| Crystal | Symmetry | Theory | Result |
|---|---|---|---|
| Ga2Pd3 | R-3m | DFT (r2SCAN) | nearest neighbours (Pd–Ga) 2.53 Å |
| Hf6Rh5Ru | Cmmm | DFT (r2SCAN) | wavelength (dip in reflectance) 520 nm; reflectance (dip in reflectance) 32 % |
| BiOSc2 | P4/nmm | DFT (r2SCAN) | states at Fermi level with spin-orbit coupling 0.47 per eV per atom |
| CoGaPt6 | P4/mmm | DFT (r2SCAN) | states at the Fermi level 0.76 per eV per atom |
| In6LaSr5 | Cmmm | DFT (r2SCAN) | width of hyperbolic range 0.00 eV; mean interband ε2 from 800 to 2500 nm 24 |
| Y2Rh4GaSi3 | P-4m2 | DFT (r2SCAN) | absorption of a small sphere in water (400 to 700 nm) 21 μm²/μm³; absorption of a small sphere in water (700 to 1350 nm) 5.8 μm²/μm³ |
| Ga4PdPt | P4/mmm | DFT (r2SCAN) | states at Fermi level with spin-orbit coupling 0.35 per eV per atom |
| Ni2RhTe3 | P21/m | r2SCAN+rVV10 | volume 21.2 Å³ per atom |